Simulation summary

| compound | symmetry | case | method | remark | result |
|---|---|---|---|---|---|
| gas-phase dissociation GaMe(SiMe3) → GaMe + SiMe3 | - | - | ωB97M-V//ωB97X-D3(BJ) | not checked against measurements | D_0 1.22 eV |
| an O vacancy with added 2 H near the interface of amorphous HfO2 on amorphous In3GaZn2O8 | - | 0.0 Å into the amorphous HfO2 from interface 2 | HSE06 hybrid DFT | one site in one model; the passivant doesn't stay bonded at the defect | total spin moment in charge state +4 0.00 μ_B |
| amorphous ZrO2 on amorphous Al2O3 | - | model's 2 O atoms bonded to two Al and two Zr in the amorphous ZrO2 in a stack | PBEsol on HSE06 geometries | atoms' shifts narrowly missed their lab check; one small model of the interface | mean initial-state O 1s binding energy shift relative to the average in the amorphous ZrO₂ interior 0.56 eV; lowest initial-state contribution to the oxygen 1s chemical shift from the mean peak position inside the amorphous ZrO₂ 0.48 eV; highest initial-state contribution to the oxygen 1s binding-energy shift relative to the mean line inside the a-ZrO₂ 0.64 eV |
| single Mo adatom on Ru(0001), with a quarter layer of O in hcp hollows (2×2) | - | before reaction with the surface | DFT (PBEsol) | the same calculation in r2SCAN+rVV10 missed its lab check; rests on an intact structure that is metastable against reacting with the surface | −E_ads, relative to the free atom (positive for stable adsorption) 4.78 eV |
| alpha-quartz silicon(IV) oxide | P3₂21 | Pb at the Si position, M_tot = 1 μ_B at q = -1, M_tot = 0 μ_B at q = -2 | r2SCAN meta-GGA | such energies were too low in their lab check | vertical optical emission energy, conduction band to defect, charge -1 before capture 0.85 eV; vertical optical transition energy for electron ionization at q = -2 4.20 eV; vertical PL energy, valence band hole captured by the defect at q = -2 2.40 eV; vertical absorption energy for exciting a valence band electron to the defect at charge -1 5.76 eV |
| a-InZnO (In:Zn = 1:5) | - | O atom (bonded to 4 Zn; 2.79 Å from the defect) at an O vacancy holding one H (charge -1; as H on metal; the missing O was bonded to 4 Zn; nearest metals Zn at 1.8 Å, Zn at 1.9 Å, Zn at 2.2 Å, Zn at 2.8 Å and Zn at 3.4 Å) | HSE06 on r2SCAN geometries | such values missed their lab check; a learned potential made the glass; it may ionize in a larger cell; metals trap two of the electrons, and in HSE06 such forms are almost never as stable as charge +1 | nuclear quadrupole coupling constant C_Q of ¹⁷O -1.87 MHz |
| the gas-phase reaction Al(EtCp)(CH3)2 → Al(EtCp) + C2H6 | - | - | RPBE//PBE0-D3(BJ) | not checked against measurements | enthalpy of reaction at 298 K 16.7 kJ/mol |
| a-InGaO (In:Ga = 1:2) | - | O atom (bonded to 2 In and 2 Ga; 3.91 Å from the defect) at an O vacancy holding one H (charge +1; as H on metal; the missing O was bonded to 1 In and 2 Ga; nearest metals Ga at 1.9 Å, Ga at 2.0 Å, In at 2.3 Å, In at 3.3 Å and Ga at 3.5 Å) | HSE06 on r2SCAN geometries | such values missed their lab check; a learned potential made the glass | nuclear quadrupole coupling constant C_Q of ¹⁷O 3.35 MHz |
| gas-phase reaction AlF2Cl → AlF2 + Cl | - | - | a collision-limit estimate on ωB97M-V//PBE0-D3(BJ) | not checked against measurements | upper-limit estimate of log10(k∞ / s⁻¹) at T = 200 °C -37.5; upper-limit estimate of log10(k∞ / s⁻¹) at T = 300 °C -28.0; upper-limit estimate of log10(k∞ / s⁻¹) at T = 400 °C -21.4 |
| bixbyite indium sesquioxide | - | N at the O position, defect charge +3, spin moment 2 μB, off-site N configuration | HSE06 hybrid DFT | rough, as an atom is too loosely held to be harmonic | stretching constant k(N–O) for the nearest O among atoms neighboring N or its starting site 59.7 eV/Å²; stretching constant k(N–In) for the nearest In among atoms neighboring N or its starting site 3.7 eV/Å²; k_stretch(N–In) for the 2nd nearest In neighbouring N or its starting site 0.7 eV/Å²; N–In bond-stretching force constant (3rd closest In atom among the neighbours of N and of its original site) 0.6 eV/Å²; N–In bond-stretching force constant (4th closest In atom among the neighbours of N and of its original site) 0.2 eV/Å² |
| reaction H2* → 2 H* on Si-terminated tetragonal MoSi2(112) precovered with 16.9 F per nm² | - | in-plane cell area 1.24 nm² | optB88-vdW//rev-vdW-DF2 | the same calculation in rev-vdW-DF2 missed its lab check on clean surfaces' barriers; the barrier may be too high, as the path starts above the reactants' lowest state; the surface itself rearranges; the layer rearranges into a higher form than its reference, and a lower one may exist; may include a further rebuilding of the surface; the saddle is mainly another motion than the bond's breaking; it binds differently on the clean surface | ΔETS relative to the clean surface (gas-phase reference for both) 0.49 eV |
| BN | F-43m | P on N's site, in the growth that favours it most, with chemical potentials relative to the elements of 0 eV for P and -1.67 eV for N | r2SCAN with HSE06 band edges | not converged with the cell's size; not checked against measurements | defect formation energy of the +1 charge state for EF at the valence band edge 4.76 eV; defect formation energy of the 0 charge state for EF at the valence band edge 5.47 eV; formation energy with the Fermi level at midgap 5.47 eV |
| CH₃N(CH)CH₃* on Ir(111) | - | - | rev-vdW-DF2 | - | smallest bond length between C of the adsorbate and Ir of the surface 2.08 Å; smallest bond length between N of the adsorbate and Ir of the surface 2.17 Å; intramolecular C–N bond length of the adsorbed species 1.49 Å |
| Si (elemental silicon) | - | Cu at a substitutional site, ground-state structure at each charge state q | DD-r2SCAN | the spin is unsure | relaxation volume in charge state 0 -3.6 Å3; (dE_f/dε_∥)_min over orientations, (001) biaxial strain, tension positive, q = 0 -35 meV/%; upper bound over defect orientations of the formation energy change per unit tensile biaxial strain in the (001) plane, defect charge 0 155 meV/%; minimum ∂E_form/∂ε over orientations, uniaxial tension along [110] with lateral relaxation, charge state 0 -16 meV/%; strain sensitivity of the defect formation energy under [110] uniaxial tensile stress, signed maximum over orientations (q = 0) 122 meV/% |
| dissociative electron attachment to gas-phase SiFClI₂ yielding F⁻ and SiClI₂ | - | - | CCSD(T)//ωB97X-D3(BJ) | not checked against measurements | thermochemical threshold Eth(0 K) 2.99 eV |
| slab of GaN with Si₃N₄-covered polar faces | - | N atom (bonded to 1 H at 1.01 Å and 2 Si at 1.71 to 1.73 Å; 4.8 Å into the amorphous Si3N4 from the interface at the N face (000-1) of GaN) in a stack | HSE06 hybrid DFT | one small model of the interface | net charge on N from ground-state IAO population analysis -1.02 e |
| polar dissociation of an isolated As(CF₃)₃ molecule to As(CF₃)₂⁻ and CF₃⁺ by electron impact | - | - | B2GP-PLYP-D3(BJ)//ωB97X-D3(BJ) | not checked against measurements | thermochemical threshold Eth(0 K) 9.04 eV |
| bare Cu(111) slab | - | reaction Hthd → C11H19O2* + H* (by C-H scission; Hthd = 2,2,6,6-tetramethyl-3,5-heptanedione (enol)), A = 1.48 nm² per cell | r2SCAN+rVV10 | this method missed its lab check on barriers | activation barrier relative to the adsorbed state 1.37 eV; transition-state energy relative to the separated reactants 0.36 eV |
| the gas-phase reaction AlMe3(NH3) → AlMe3 + NH3 | - | - | ωB97M-V//PBE0-D3(BJ) in PySCF | this method missed its lab check | bond dissociation enthalpy (BDE) at 298 K 96.6 kJ/mol |
| gas-phase ion-pair formation e⁻ + SnCl4(SMe2) → SnCl3(SMe2)⁺ + Cl⁻ + e⁻ | - | - | r2SCAN-D4//ωB97X-D3(BJ) | not checked against measurements | thermochemical threshold Eth(0 K) 6.56 eV |
| aqueous Si(OH)₃-C(SiH₃)₃ + H2O reaction (Si–C cleavage, cluster model of SiC or SiCO) | - | extra explicit H2O: 3, medium: pure water, mechanism: direct with no adduct | LC-ωPBE-D3(BJ)/SMD//B3LYP-D4 | this method missed its lab check; the change with temperature is unreliable | log10 of the Eyring rate constant per bond (s⁻¹) in pure water at 80 °C -8.6; log10 of the Eyring rate constant per bond (s⁻¹) in pure water at 160 °C -6.3 |
| ZnO (zinc monoxide) | - | Cu at the Zn position, ground-state structure at each charge state q | r2SCAN meta-GGA | not checked against measurements | lowest eigenvalue of the elastic dipole tensor in charge state 0 (positive for lattice expansion) -1.3 eV; intermediate eigenvalue of the elastic dipole tensor in charge state 0 (positive for lattice expansion) 0.3 eV; largest principal value of the elastic dipole tensor in charge state 0 (positive for lattice expansion) 0.3 eV |
| gaseous GeH(GeH3) | - | name: (germyl)hydridogermanium | r2SCAN-D4//ωB97X-D3(BJ) | this method's mean absolute error is over its lab check's limit | vertical IE 8.67 eV |
| gas-phase reaction WF6(NHMe2) → WF6 + HNMe2 | - | - | a collision-limit estimate on ωB97M-V//PBE0-D3(BJ) | not checked against measurements | upper-limit estimate of log10(k∞ / s⁻¹) at T = 200 °C 11.7; upper-limit estimate of log10(k∞ / s⁻¹) at T = 300 °C 12.9 |